First-principles data

formula  space group  method  volume [A^3/atom]
In2GeTe  I-42d  r²SCAN+D3(BJ)-ATM+SOC  32.3